According to EAM (force field), AuTa (space group Pm-3m) has a ΔE_mix vs. Im-3m Ta and Im-3m Au of 465.2 meV per atom.